Calculated properties

CaCo$_6$O$_{12}$ (calcium cobalt oxide) in C2/m, monoclinic by r2SCAN+U → magnetization M 0.00 Bohr magnetons per atom
triclinic WO$_3$ by r2SCAN+U → magnetization M 0.00 Bohr magnetons per atom
Pb$_2$NiWO$_6$ (lead nickel tungsten oxide) in Pnma, orthorhombic by r2SCAN+U → magnetization M 0.00 Bohr magnetons per atom
KScSnS$_4$ (potassium scandium tin sulfide) in C2/m, monoclinic by HSEsol → magnetization M 0.00 Bohr magnetons per atom
TlCuHfSe$_3$ (thallium copper hafnium selenide) in Cmcm, orthorhombic by r2SCAN+rVV10 → magnetization M 0.00 Bohr magnetons per atom
TaO(PO4) in Cc by r2SCAN meta-GGA → magnetization M 0.00 Bohr magnetons per atom
cubic CeO$_2$ by r2SCAN meta-GGA → magnetization M 0.00 Bohr magnetons per atom
FeRuP8 in C2 by r2SCAN meta-GGA → magnetization M 0.00 Bohr magnetons per atom